Simulation summary

cubic Hf3La2O9 (I23, #197), neutral hafnium-site vacancy (V_Hf), cell size N_atoms = 28
functional: TASK
total spin moment ms of the cell: 4.001 Bohr magnetons
maximum spin magnetic moment on a single atom: 0.779 Bohr magnetons

La2RuIr3 (P63/mmc), In substituting for Ir, 16.7% In
functional: r²SCAN
cell length a: 5.523 angstrom
lattice parameter c: 9.029 angstrom
mean dopant-site bond length (CN = 6): 2.768 angstrom
relative change in volume per atom: 3.784 %

monoclinic Zn4Mg3O7 (C2/m, #12), neutral magnesium on the zinc site (Mg_Zn) (site 1 of 2), cell size N_atoms = 42
functional: mBEEF
calculated width of the largest electronic gap close to EF: 3.108 eV
calculated HOMO-LUMO energy gap ΔEHL: 3.108 eV

(110) tetragonal GaCoMo surface (I4mm, #107), 13.7 Å thick film
functional: r²SCAN
net spin moment: 0.38 Bohr magnetons per atom